First-principles data

Crystal  Symmetry  Case  Theory  Work function [eV]
Zn₂Mn₃O₈  #186  (101̄0) face  r2SCAN+U  6.59
Cu8Ga  I4/mmm  (211) surface  r2SCAN  4.45